{"compound": "pristine W(110)", "system": "ordered monolayer of the phosphonic acid C11H23O3P (R-PO(OH)2 → RPO3H* + ½ H2, R = undec-10-enyl), coverage 4.04 molecules nm⁻², 2 per surface cell", "method": "optB88-vdW on rev-vdW-DF2 geometries", "remark": "not checked against measurements; noisy by about 0.05 eV", "work function of the uncoated surface [eV]": 5.07}
{"compound": "bare WC(0001), ending in W", "system": "ordered monolayer of the carboxylic acid C13H26O2 (R-COOH → RCOO* + ½ H2, R = dodecyl), coverage 4.55 molecules nm⁻², 1 per surface cell", "method": "optB88-vdW on rev-vdW-DF2 geometries", "remark": "not checked against measurements; noisy by about 0.05 eV", "work function of the uncoated surface [eV]": 5.07}